## Ni2Te3O8 (C2/c)
Meep, on r2SCAN+U with the gap of HSE06 results
extinction ratio of the wire grid at 248 nm: 10.8 dB
wire-grid transmission for the passed polarisation at 248 nm: 68 %

## rhombohedral ferric fluoride (R-3c)
Meep, on r2SCAN+U with the gap of HSE06 results
extinction ratio of the wire grid at 248 nm: 0.1 dB
wire-grid transmission for the passed polarisation at 248 nm: 99 %

## Hf2Fe3Si (P63/mmc)
Meep, on r2SCAN results
extinction ratio of the wire grid at 248 nm: 27.9 dB
wire-grid transmission for the passed polarisation at 248 nm: 45 %

## Na3HgF6 (R3)
Meep, on r2SCAN results
extinction ratio of the wire grid at 248 nm: 0.3 dB
wire-grid transmission for the passed polarisation at 248 nm: 93 %